Calculated properties

1. W in Im3̄m, ordered substitutional alloy with Ru occupying 1/16 of the W sites, charge-neutral W₁₅Ru cell with Pm-3m symmetry: r2SCAN (remark: good to about 1 Å³) volume change per Ru atom (from the pure host) -2.1 Å³